{"formula": "HCOOH(ads) → COOH(ads) + H(ads) on Ir(111) at a Cl precoverage of 7.8 nm⁻²", "case": "slab area 1.03 × 10⁻¹⁴ cm² per cell", "xc": "harmonic transition-state theory on r2SCAN+rVV10//rev-vdW-DF2", "remark": "the same calculation in rev-vdW-DF2 missed its lab check on clean surfaces' barriers; the layer rearranges into a higher form than its reference, and a lower one may exist; the search may have missed a lower arrangement of the layer", "lg(k_fwd/s⁻¹) at 200 °C": 6.1, "lg(k_fwd/s⁻¹) at 300 °C": 6.8, "lg(k_fwd/s⁻¹) at 400 °C": 7.3, "base-10 logarithm of the per-site reverse rate constant in s⁻¹ at 300 °C and unit coverages": 4.8, "log10 of the reactive sticking probability at 300 °C, assuming no blocking by the layer": -5.9}